Calculated properties

GaN (gallium(III) nitride), temperature: 300 | Boltzmann equation in the hybrid HSE06 | mean lattice thermal conductivity at 300 K by the Boltzmann equation in HSE06: 235.82 W/(m K) | lattice thermal conductivity in its worst direction at 300 K by the Boltzmann equation in HSE06: 232.70 W/(m K) | ratio of the best direction's lattice thermal conductivity to the worst's at 300 K by the Boltzmann equation in HSE06: 1.02 | mean width of the phonons, as a share of their frequency, at 300 K by the Boltzmann equation in HSE06: 0.18 % | share of the lattice thermal conductivity that is tunnelling between modes at 300 K by the Boltzmann equation in HSE06: 0.03 %; vs measured: thermal conductivity = 2 W/(cm K) (300 K)
hexagonal PrNiZn (P$\bar{6}$2m) | r²SCAN | density: 7.62 g/cm³ | energy above competing phases: 10 meV/atom | states at Fermi level: 0.66 per eV per atom
Ga2AlN3 (Cmc21) | r²SCAN+rVV10 | formation energy: -1.02 eV per atom
weberite strontium pyroantimonate | r²SCAN | density: 5.87 g/cm³ | energy above competing phases: -52 meV/atom | cohesive energy: 4.93 eV/atom